CCSD(T) embedded in RPA+ gives Ru migration by the interstitial mechanism in In2O3 (bixbyite, charge +2) (remark: At the highest saddle the closed shell isn't the lowest electronic state; If the spin changes on the way, to 2 unpaired electrons, the barrier in r2SCAN could be as low as 2.16 eV; this method missed its lab check) a three-dimensional diffusion barrier of 2.92 eV. r²SCAN predicts that Sn migration by the interstitial mechanism in BAs (F-43m) (zinc-blende, charge 0) has a three-dimensional migration energy of 2.75 eV. r²SCAN predicts that Fᵢ migration in GeO₂ (germania) (rutile, -1 charge state) (remark: this method missed its lab check) has an activation energy for migration along [0 0 1] of 0.10 eV. r²SCAN predicts that Be migration by the interstitial mechanism in BN (F-43m) (zinc-blende, charge +2) has a three-dimensional migration energy of 1.92 eV. r²SCAN predicts that Inᵢ migration in monoclinic HfO₂ (hafnia) (P2₁/c) (monoclinic, +1 charge state) has a migration energy in the (1 0 0) plane of 2.16 eV and a 3D migration energy Em (upper bound) of 2.31 eV. r²SCAN gives the P–vacancy pair moving on the N sublattice in hexagonal GaN (gallium(III) nitride) (P6₃mc) (wurtzite, +1 charge state) a three-dimensional migration energy of 4.38 eV and a highest TS energy among impurity hops of 3.71 eV. CCSD(T) embedded in RPA+ predicts that the N–vacancy pair moving on the O sublattice in ZrO₂ (zirconium dioxide) (monoclinic, +1 charge state) (remark: this method missed its lab check) has a diffusion barrier in the (1 0 0) plane of 2.24 eV. HSE06 predicts that Siᵢ migration in monoclinic Al₂O₃ (aluminum oxide) (C2/m) (θ-phase, neutral) has a migration barrier Em in the [0 1 0] direction of 0.34 eV.